Simulation summary

formula & space group & case & method & surface energy [J/m²] \\
\hline
C14H8N2O6U & P-1 & (01-2) surface, ending in O over H & r2SCAN+rVV10 & 0.12 \\